Simulation summary

Mo(110) (clean surface), reaction [C4H9S]* + Mo(PhEt)2 → [C4H9S]Mo(PhEt)* + PhEt (Mo(PhEt)2 = bis(ethylbenzene)molybdenum) at a full inhibitor layer of butanethiol (bound by BuSH → C4H9S* + ½ H2; 5.9 per nm²), cell footprint 1.54 nm² / rev-vdW-DF2//r²SCAN+rVV10 (remark: not checked against measurements; from a constrained structure, not a true saddle; its electronic state is in doubt) / E$_{TS}$ − E$_{IS}$, with the adsorbed state as initial state (IS) 8.44 eV
half-OH, half-H terminated Si(100)-(2×1) surface (one of each per dimer, every OH on the same side of the row), etch step (*Si)2(*SiH)Si(OH) + HF(g) + H2O(g) → (*Si)(*SiH)SiF(OH) + *SiH + H2O(g) (HF breaking the Si-Si back bond, with H2O as the proton's relay), simulation cell with a 1.18 nm² cross-section parallel to the surface / rev-vdW-DF2//r²SCAN+rVV10 (remark: r2SCAN+rVV10 missed its lab check on barriers; a higher saddle may lie on the way) / forward activation barrier starting from the adsorbed reactant 1.85 eV / transition state energy with respect to the separated reactants 0.46 eV / reverse activation energy from the adsorbed products 1.82 eV
bare TiN(100) surface, reaction [C4H9O3P]H* + MoCl5 → [C4H9O3P]MoCl4* + HCl at a full inhibitor layer of butylphosphonic acid (bound by BuPO3H2 → PC4H10O3* + ½ H2; 5.6 per nm²), cell footprint 1.78 nm² / r²SCAN+rVV10 (remark: not checked against measurements; from a constrained structure, not a true saddle; the adsorbed precursor is ionized, so this holds only at about one per cell) / E$_{TS}$ − E$_{IS}$, with the adsorbed state as initial state (IS) 6.14 eV
amorphous SiO$_2$ with an areal OH density of 4.1 groups/nm², reaction O-H* + O-Hf(NEtMe)3* → (O)2Hf(NEtMe)2* + HNEtMe (later ligand exchange; following O-H* + Hf(NEtMe)4 → O-Hf(NEtMe)3* + HNEtMe; the grafted Hf is bonded to one O of the surface), cell cross-section 1.45 nm² parallel to the surface / ωB97M-V//r²SCAN+rVV10 (remark: r2SCAN+rVV10 missed its lab check on barriers; may be largely strain; one patch of a glass that a learned potential made) / activation energy barrier (E$_a$) 0.26 eV / reverse activation energy from the adsorbed products 1.02 eV / ΔE‡_overall, largest rise from any state to a subsequent one, desorption step included 0.69 eV
model native oxide of W: a-WO$_3$, 4.1 OH nm⁻², reaction OH* + AcOH → OAc* + H2O (AcOH = acetic acid), cell footprint 1.46 nm² / HSE06-D3(BJ)//r²SCAN+rVV10 (remark: r2SCAN+rVV10 missed its lab check on barriers; from a constrained structure, not a true saddle; one patch of a glass that a learned potential made) / E$_{TS}$ − E$_{IS}$, with the adsorbed state as initial state (IS) 1.08 eV / E$_{TS}$ relative to the separated reactants 0.10 eV
clean Al$_{0.25}$Ga$_{0.75}$N(10-10) surface, reaction NH3(g) → NH2* + H* (dissociative adsorption; NH2 goes to the Ga atom and H to the N atom) at two bonded surface atoms (bare Ga and bare N), cell cross-section 1.29 nm² parallel to the surface / RPBE//r²SCAN+rVV10 (remark: r2SCAN+rVV10 missed its lab check on barriers; one random arrangement of the alloy; the adsorbed state is at another site) / surface reaction barrier from the adsorbed reactant, E$_{act}$ 1.15 eV
non-crystalline Zn$_2$SiO$_4$, reaction Si-O + HF → Si-F + H-O of one molecule with one Si-O bond, mean value for 2 representative bonds / r²SCAN on r²SCAN+rVV10 geometries (remark: barely checked against measurements; a learned potential made the glass; probably about 0.2 eV too low, to judge by coupled cluster on molecules; the search is unsure in glasses with a metal; many such bonds gave no path; the molecule may have easier ways to react; at some sites a higher saddle may lie on the way; at some sites it includes the molecule's move from another atom, where it may react more easily; at some sites the molecule is no longer intact at the start) / E$_a$ (from the molecule's lowest state next to the bond) 0.55 eV
H-terminated Si$_{0.5}$Ge$_{0.5}$(100)-(2×1) surface with one H per dimer atom, etch step (*Si)2(*SiH)GeH + HF(g) → (*Si)2GeHF + *SiH2 (HF breaking the Ge-Si dimer bond), Ge site, starting bonds (Å): H 1.54, Si 2.40, Si 2.41, Si 2.44, cell 1.22 nm² / rev-vdW-DF2//r²SCAN+rVV10 (remark: r2SCAN+rVV10 missed its lab check on barriers; one random arrangement of the alloy) / forward activation barrier starting from the adsorbed reactant 1.39 eV / transition state energy with respect to the separated reactants 1.26 eV / reverse barrier 1.62 eV / highest overall barrier between any state and a later state on the energy profile 1.39 eV
Pt(111), with a quarter layer of O in fcc hollows (2×2), reaction Ru(dmbd)(CO)3 → Ru(dmbd)(CO)2* + CO* (dissociative adsorption; dmbd = 2,3-dimethylbutadiene), cell cross-section 1.07 nm² parallel to the surface / RPBE//r²SCAN+rVV10 (remark: r2SCAN+rVV10 missed its lab check on barriers; a barrierless path may exist) / surface reaction barrier from the adsorbed reactant, E$_{act}$ 0.29 eV / E$_{TS}$ relative to separated reactants 1.20 eV / reverse barrier 0.49 eV / energetic span δE, max(E$_j$ − E$_i$) with state j after state i 1.20 eV
dimerized Ge(100)-(2×1) with one terminal Ge-H bond per dimer atom, etch step (*Ge)2(*GeH)GeH + MeOH(g) → (*Ge)2(*GeH)Ge(OCH3) + H2(g) (MeOH replacing H), computational cell spanning 1.28 nm² in the surface plane / HSE06-D3(BJ)//r²SCAN+rVV10 with a CCSD(T) cluster correction (remark: r2SCAN+rVV10 missed its lab check on barriers) / E(TS) − E(adsorbed reactants) 1.98 eV / TS energy relative to isolated reactants 1.69 eV / reverse activation energy relative to the adsorbed products 1.90 eV / ΔE$_{overall}$ (maximum of later-state minus earlier-state energy, incl. desorption) 1.98 eV
(0001)-oriented α-Al$_2$O$_3$ with a hydroxylated surface, 15.3 bridge-bonded OH per nm², reaction O-H* + O-GaMe2* → (O)2GaMe* + CH4 (later ligand exchange; following O-H* + GaMe3 → O-GaMe2* + CH4; the grafted Ga is bonded to one O and one OH of the surface), cell cross-section 1.37 nm² parallel to the surface / ωB97M-V//r²SCAN+rVV10 (remark: r2SCAN+rVV10 missed its lab check on barriers) / activation energy barrier (E$_a$) 1.48 eV / reverse activation energy from the adsorbed products 2.02 eV
Cu(111) (clean surface), reaction RuCpEt(CO)2 → C9H9O2Ru* + H* (by C-H scission; RuCpEt(CO)2 = dicarbonyl(cyclopentadienyl)(ethyl)ruthenium), cell footprint 0.88 nm² / rev-vdW-DF2//r²SCAN+rVV10 (remark: r2SCAN+rVV10 missed its lab check on barriers; a lower path may exist) / E$_{TS}$ − E$_{IS}$, with the adsorbed state as initial state (IS) 1.48 eV / E$_{TS}$ relative to the separated reactants 0.85 eV
amorphous InGaZnO$_4$ surface bearing 6.9 OH per square nanometre, etch step *In + *OH + HF(g) + HF(g) → *In-F + HF(g) + H2O(g) (HF turning OH into H2O, with a second HF as the proton's relay, with its F going to In), simulation cell with a 1.16 nm² cross-section parallel to the surface / ωB97M-V//r²SCAN+rVV10 (remark: not checked against measurements; a higher saddle may lie on the way; one patch of a glass that a learned potential made; the saddle covers only a later part of the step; the surface is metastable, as it has a lower form) / activation energy from the initial state 0.05 eV / transition state energy with respect to the separated reactants -1.57 eV / max_(i<j) (E$_j$ − E$_i$) along the reaction path, including desorption 1.25 eV
amorphous HfO2 with 6.7 OH per nm², reaction O-H* + BuCHCH2 → O-(BuCHCH2·H)* (BuCHCH2 = 1-hexene), 1.19 nm² cell / HSE06-D3(BJ)//r²SCAN+rVV10 (remark: r2SCAN+rVV10 missed its lab check on barriers; one patch of a glass that a learned potential made) / E$_{TS}$ − E$_{IS}$, with the adsorbed state as initial state (IS) 1.98 eV / E$_{TS}$ relative to the separated reactants 0.94 eV
W(110) (clean surface), reaction AlMe2(OiPr) → AlMe(OiPr)* + Me* (AlMe2(OiPr) = isopropoxodimethylaluminium), cell footprint 1.13 nm² / rev-vdW-DF2//r²SCAN+rVV10 (remark: r2SCAN+rVV10 missed its lab check on barriers; an unconfirmed saddle) / E$_{TS}$ − E$_{IS}$, with the adsorbed state as initial state (IS) 0.03 eV / E$_{TS}$ relative to the separated reactants -2.55 eV
otherwise H-terminated Si(001)-(2×1), reaction Si2H6(g) → SiH3* + SiH3* (dissociative adsorption; SiH3 goes to the As atom and SiH3 to the Si atom) at the two atoms of one dimer (bare Si and bare As), cell cross-section 2.36 nm² parallel to the surface / r²SCAN+rVV10 (remark: this method missed its lab check on barriers) / surface reaction barrier from the adsorbed reactant, E$_{act}$ 0.46 eV / E$_{TS}$ relative to separated reactants 0.11 eV / reverse barrier 0.69 eV / energetic span δE, max(E$_j$ − E$_i$) with state j after state i 0.46 eV
H-precovered 4H-SiC(0001) surface with bilayer steps, bare only where the reaction needs open sites, reaction C2H2(g) → C2H2* (addition to dangling bonds; one C atom bonds to each site) at two neighbouring atoms of a step's edge (bare C and bare C), cell cross-section 2.62 nm² parallel to the surface / r²SCAN+rVV10 (remark: this method missed its lab check on barriers; a spin crossing wasn't calculated) / surface reaction barrier from the adsorbed reactant, E$_{act}$ 0.32 eV / E$_{TS}$ relative to separated reactants 0.12 eV / reverse barrier 4.09 eV / energetic span δE, max(E$_j$ − E$_i$) with state j after state i 0.32 eV
amorphous Si$_3$N$_4$ with surface densities of 4.3 NH$_2$ and 4.3 NH per nm², reaction N-H* + SiMe3Cl → N-SiMe3* + HCl (SiMe3Cl = chlorotrimethylsilane), cell footprint 1.16 nm² / rev-vdW-DF2//r²SCAN+rVV10 (remark: r2SCAN+rVV10 missed its lab check on barriers; its edge-sharing tetrahedra may be unusually reactive; one patch of a glass that a learned potential made; the slab has a lower form) / E$_{TS}$ − E$_{IS}$, with the adsorbed state as initial state (IS) 0.92 eV / E$_{TS}$ relative to the separated reactants 0.40 eV
rutile SnO$_2$(110) after surface fluorination to a terminal F coverage of 4.7/nm² and a bridging F coverage of 4.7/nm², etch step *SnF + *O + HF(g) + H2O(g) → *SnF-F + *O-H + H2O(g) (HF splitting its H-F bond over SnF and O, with H2O as the proton's relay), simulation cell with a 1.29 nm² cross-section parallel to the surface / RPBE//r²SCAN+rVV10 (remark: not checked against measurements; a barrierless path may exist; a higher saddle may lie on the way; sensitive to the slab's thickness; the products lie above the transition state; the saddle covers only a later part of the step) / activation energy from the initial state 0.28 eV / transition state energy with respect to the separated reactants 0.05 eV
Co(0001) (clean surface), reaction C4H9S* → C4H8 + SH* at a full inhibitor layer of butanethiol (bound by BuSH → C4H9S* + ½ H2; 6.1 per nm²), cell footprint 1.47 nm² / optB88-vdW//r²SCAN+rVV10 (remark: r2SCAN+rVV10 missed its lab check on layers' densities and losses; a higher saddle may lie on the way) / kinetic barrier 2.09 eV
MoO$_3$(010) (α phase, bare surface), ligand transfer O* + MoF6 → O-MoF5* + F*, which hands F to a top Mo atom (originally bonded to 6 O), simulation cell with a 1.29 nm² cross-section parallel to the surface / HSE06-D3(BJ)//r²SCAN+rVV10 (remark: not checked against measurements; a higher saddle may lie on the way; a lower path may exist; the slab may be too thin) / forward activation barrier starting from the adsorbed reactant 1.17 eV / transition state energy with respect to the separated reactants 0.80 eV / reverse barrier 0.34 eV / highest overall barrier between any state and a later state on the energy profile 1.17 eV
α-AlF$_3$(01-12) (CN = 5 site), ligand transfer F* + SiCl4 → Cl* + SiFCl3, which hands Cl to a top Al atom (originally bonded to 5 F), simulation cell with a 1.92 nm² cross-section parallel to the surface / rev-vdW-DF2//r²SCAN+rVV10 (remark: r2SCAN+rVV10 missed its lab check on barriers; this method's largest rise lies between other states) / forward activation barrier starting from the adsorbed reactant 0.29 eV / transition state energy with respect to the separated reactants -0.22 eV / reverse activation energy from the adsorbed products 0.09 eV
clean AlN(11-20) surface, reaction NH3(g) → NH2* + H* (dissociative adsorption; NH2 goes to the Al atom and H to the N atom) at two bonded surface atoms (bare Al and bare N), cell cross-section 1.07 nm² parallel to the surface / RPBE//r²SCAN+rVV10 (remark: r2SCAN+rVV10 missed its lab check on barriers) / surface reaction barrier from the adsorbed reactant, E$_{act}$ 1.22 eV / E$_{TS}$ relative to separated reactants -0.14 eV / reverse barrier 0.88 eV
amorphous MgAl2O4, reaction Mg-O + H2O → Mg-OH + H-O of one molecule with one Mg-O bond, at one 2.08 Å bond picked as typical, with the attacked Mg bonded to 5 O, and the leaving O to 1 Al and 3 Mg at angles of 89°, 109° and 128° to the bond / r²SCAN on r²SCAN+rVV10 geometries (remark: barely checked against measurements; a learned potential made the glass; other bonds change too; probably about 0.2 eV too low, to judge by coupled cluster on molecules; the search is unsure in glasses with a metal; includes the molecule's move from another atom, where it may react more easily) / E$_a$ (from the molecule's lowest state next to the bond) 0.82 eV
H:GaP(001)-2×2, reaction Mg(C5H5)2(g) + H* → MgC5H5* + C5H6(g) (exchange with a surface group; the molecule's C atom bonds to the surface group's H atom, and the rest of the molecule stays on the surface) at a surface P atom, each dimer carrying one hydrogen atom, supercell area 1.18 nm² / r²SCAN+rVV10 (remark: not checked against measurements) / surface reaction barrier from the adsorbed reactant, E$_{act}$ 1.05 eV / E$_{TS}$ relative to separated reactants 0.33 eV / reverse activation energy from the adsorbed products 0.59 eV / ΔE‡_overall, largest rise from any state to a subsequent one, desorption step included 1.05 eV
fluorinated monoclinic ZrO2(-111), with 18.0 F per nm², etch step *ZrF5 + *O + HF(g) + HF(g) → *ZrF5-F + *O-H + HF(g) (HF splitting its H-F bond over ZrF5 and O, with a second HF as the proton's relay), 1.33 nm² cell / HSE06-D3(BJ)//r²SCAN+rVV10 (remark: not checked against measurements; a higher saddle may lie on the way; other bonds change too; the barrier may be largely the molecule's release from another site; the saddle covers only a later part of the step; the surface is metastable, as it has a lower form) / E(TS) − E(adsorbed reactants) 1.87 eV / TS energy relative to isolated reactants 0.52 eV